{"compound": "ZnCr2Se4", "space_group": "No. 227", "method": "PBE", "a [angstrom]": 10.59, "ρ [g/cm3]": 5.429, "average nearest-neighbour interatomic distance [angstrom]": 2.501, "min. Cr–1NN distance [angstrom]": 2.541, "largest Cr–ligand distance in the first coordination shell [angstrom]": 2.541, "observed": "a = 10.443 Å (cubic), density = 5.55 g/cm³ (spinel, X-ray)"}
{"compound": "LiAgO", "space_group": "No. 139", "method": "PBE", "a [angstrom]": 9.279, "c [angstrom]": 3.815, "ρ [g/cm3]": 5.291, "average nearest-neighbour interatomic distance [angstrom]": 1.999}
{"compound": "Hf2TiC3", "space_group": "No. 10", "system": "biaxially strained by -1.2% in the (001) plane", "method": "PBEsol", "a [angstrom]": 5.461, "unit-cell parameter b [angstrom]": 3.157, "c [angstrom]": 7.871, "ρ [g/cm3]": 10.79, "average nearest-neighbour interatomic distance [angstrom]": 2.224, "min. C–1NN distance [angstrom]": 2.204}
{"compound": "Cs2HgI4", "space_group": "P21", "method": "PBEsol", "a [angstrom]": 7.816, "unit-cell parameter b [angstrom]": 8.347, "c [angstrom]": 10.87, "ρ [g/cm3]": 4.861, "average nearest-neighbour interatomic distance [angstrom]": 3.086, "interaxial angle β in the conventional cell [deg]": 110.2}
{"compound": "rutile chromium dioxide", "space_group": "No. 136", "system": "uniaxial strain ε = +1% along [001]", "method": "PBEsol", "a [angstrom]": 4.382, "c [angstrom]": 2.919, "ρ [g/cm3]": 4.977, "average nearest-neighbour interatomic distance [angstrom]": 1.882, "min. O–1NN distance [angstrom]": 1.882, "largest O–ligand distance in the first coordination shell [angstrom]": 1.900, "observed": "unstrained CrO2 (P42/mnm): density = 4.8 g/cm³ (powder); unstrained CrO2 (tetragonal, P42/mnm): a = 4.41, c = 2.91 Å"}
{"compound": "1T-tin diselenide", "space_group": "No. 164", "system": "biaxially strained by -1% in the (0001) plane", "method": "PBE+D3(BJ)", "a [angstrom]": 3.796, "c [angstrom]": 6.064, "ρ [g/cm3]": 6.070, "average nearest-neighbour interatomic distance [angstrom]": 2.716, "min. Sn–1NN distance [angstrom]": 2.716, "largest Sn–ligand distance in the first coordination shell [angstrom]": 2.716, "observed": "unstrained SnSe2 (P-3m1): a = 3.81, c = 6.14 Å (single crystal); unstrained SnSe2 (trigonal, P-3m1): density = 6.01 g/cm³"}
{"compound": "SiSn", "space_group": "No. 156", "system": "biaxially strained by +1.5% in the (0001) plane", "method": "PBE", "a [angstrom]": 4.322, "c [angstrom]": 10.57, "ρ [g/cm3]": 4.276, "average nearest-neighbour interatomic distance [angstrom]": 2.603, "min. Si–1NN distance [angstrom]": 2.570, "largest Si–ligand distance in the first coordination shell [angstrom]": 2.643}
{"compound": "Fe10Si6C", "space_group": "No. 162", "method": "PBE", "a [angstrom]": 6.723, "c [angstrom]": 4.698}